α-cristobalite SiO₂(101) surface with 4.9 single silanol groups per nm², C atom (in C6H20HfLaN3O2; bonded to 3 H and N; one of 5 alike) of the adsorbed product of the step La-O-H* + Hf(NMe2)4 → La-O-Hf(NMe2)3* + HNMe2 (earlier: LaCp3 binds at O-H and loses Cp as CpH, then H2O replaces the grafted group's Cp with OH, releasing CpH (twice)), coverage 0.61 per nm² / HSE06 ΔSCF on r²SCAN+rVV10 geometries (remark: not checked against measurements; the product may have lower forms) / core-level C 1s binding-energy shift (relative to C bonded to 3 H and N in gaseous Hf(NMe2)4) 0.14 eV